Within r²SCAN, Sn3Cu2In in #187 (in the Ag3Cu2In lattice) is found to have a ρλ product along [001] of 10.98 10⁻¹⁶ Ω m².

LiBC4As4 in P-43m was studied in r2SCAN+D3(BJ)-ATM, where its calculated energy band gap equals 2.8 eV.

Sr2LuSbO6 in C2/m was studied in r²SCAN (remark: doubtful: two programs disagree under PBEsol), where its directional harmonic mean hole mass ⟨1/mh*⟩⁻¹ equals 1.401 mₑ.

Rh7Ga in #225 was studied in AM05, where its density of states within about 0.2 eV of the Fermi energy equals 1.017 states/eV per atom.